With DFT (PBE), we obtain for SnTiSe₄ (space group Imma) (-2.25% (001) biaxial strain) a N(E) within ~0.4 eV of E_F of 0.333 states/eV per atom.

With WC, we obtain for MoSb₂ (space group Pnnm) a N(E) within ~0.4 eV of E_F of 0.893 states/eV per atom.

Calculations on Zr₄Hf₃N₇ (space group C2/m) (+2% (100) biaxial strain) with DFT-LDA yield a N(E) within ~0.4 eV of E_F of 0.309 states/eV per atom, a strain energy of 14.10 meV atom⁻¹ and a mean in-plane stress σ_∥ (positive = tensile) of 9.752 GPa.

With GFN1-xTB (tight binding), we obtain for Ge7C (space group C2/m) (+1.5% biaxial strain in the (001) plane) a N(E) within ~0.4 eV of E_F of 0.110 states/eV per atom, a strain energy of 4.287 meV atom⁻¹ and a mean in-plane stress σ_∥ (positive = tensile) of 2.086 GPa.

Calculations on Ni₈CoFe₃ (space group Pmmm) with DFT (PBE) yield a N(E) within ~0.4 eV of E_F of 0.815 states/eV per atom, a spin polarization near the Fermi level of -55.21 % and a largest atomic spin magnetic moment of 2.817 μB.

With DFT (PBEsol), we obtain for orthorhombic NiTiSi (-1.5% (010) biaxial strain) a N(E) within ~0.4 eV of E_F of 0.544 states/eV per atom, a strain energy of 5.973 meV atom⁻¹ and a mean in-plane stress σ_∥ (positive = tensile) of -4.894 GPa.

Calculations on Nb₅C₆ (space group P6₃/mcm) (in the unit cell of Nb₅N₆) with DFT (PBEsol) yield a N(E) within ~0.4 eV of E_F of 0.390 states/eV per atom.

With DFT (PBE), we obtain for AlGaNAs (space group Cm) (ordered, space group Cm, 58% unlike pairs) a N(E) within ~0.4 eV of E_F of 0.051 states/eV per atom.

Calculations on V2SSeTe2 (space group Cm) with DFT-LDA yield a N(E) within ~0.4 eV of E_F of 0.713 states/eV per atom, a spin polarization near the Fermi level of -13.67 % and a largest atomic spin magnetic moment of 0.706 μB.

With DFT (PBE), we obtain for SnRu₂Sr₃O₉ (space group P4/mmm) a N(E) within ~0.4 eV of E_F of 0.314 states/eV per atom and a spin polarization near the Fermi level of -19.23 %.

With MS2, we obtain for CrW₂O₉ (space group Cmmm) a N(E) within ~0.4 eV of E_F of 0.241 states/eV per atom.

Calculations on ReWS₄ (space group P3̄m1) with PBE+D3(BJ) (remark: doubtful) yield a N(E) within ~0.4 eV of E_F of 0.449 states/eV per atom.